First-principles data

Within r²SCAN, a stack of monoclinic HfO2(001) between TiN(111) electrodes (remark: one small model of the interface) is found to have a number of Bader electrons gained by the electrode per interface area of -5.11 per nm².
gaseous SbH2(NH2) (name: amidodihydridoantimony) was studied in ωB97M-V//ωB97X-D3(BJ), where its change in the cation's energy on relaxing from the neutral's geometry equals -1.03 eV.
Within rev-vdW-DF2//r²SCAN+rVV10, initially bare InP(110), after adsorbing 12.2 H per nm² (1.47 nm² cell) (remark: a rebuilt layer, which a real surface needn't reach; r2SCAN+rVV10 missed its lab check on level shifts) is found to have a shift of the vacuum level from the unmodified surface (against the potential deep in the slab) of -0.45 eV.
Within transition-state theory on HSE06-D3(BJ)//r²SCAN+rVV10, the reaction O-H* + MoCl5 → O-MoCl4* + HCl at a full inhibitor layer of benzenethiol (bound by PhSH + OH* → C6H5S* + H2O; 2.7 per nm²) on amorphous Al<sub>2</sub>O<sub>3</sub> with 7.2 OH per 100 Å² of surface (lateral cell area 1.11 nm², under 10 Pa of gas) (remark: not checked against measurements; from a constrained structure, not a true saddle; one patch of a glass that a learned potential made; the separated products may be too high; the slab has a lower form; with estimated vibrations) is found to have a log10 of the net rate per site in s⁻¹, ignoring competing reactions (250 °C) of -0.3, a log10 of the net rate per site in s⁻¹, ignoring competing reactions (400 °C) of 0.4 and a log10 of the net rate per site in s⁻¹, ignoring competing reactions (550 °C) of -0.1.